hcp Ho by BLYP → lattice constant a 3.637 Å, lattice constant c 5.637 Å [lab value: a = 3.577, c = 5.619 Å (hexagonal)]